[r2SCAN] missing O atom with F added, near the boundary of amorphous La₂O₃ on amorphous SiO₂, 3.1 Å from interface 1 on the amorphous La₂O₃ side (remark: one site in one model; a lower electronic state wasn't relaxed; not checked against measurements): binding energy (positive if bound) relative to a free F atom (charge -1 before and after) = 7.20 eV, binding energy (positive if bound) relative to a free F atom (Fermi level at the CBM of amorphous La2O3) = 7.20 eV